Within r2SCAN+U, monoclinic AlCrV2O8 [C2/m, monoclinic] is found to have a mass density of 3.76 g cm⁻³ and a formation energy with respect to competing phases of 20 meV/atom. Within DFT (r2SCAN), SrAl2O4 [C2] is found to have a mass density of 3.54 g cm⁻³, a formation energy with respect to competing phases of 14 meV/atom and a cohesive energy of the solid of 6.21 eV/atom.